Calculated properties

Within HSE06, ScInAl2N4 [C2/m, No. 12] (remark: doubtful: it includes the strain energy of another functional's geometry) is found to have a formation energy from the elements of -1.00 eV atom⁻¹.
IrCoPbO6 [P312, No. 149] was studied in LDA, where its DOS within ~0.4 eV of E_F equals 0.690 states/eV per atom.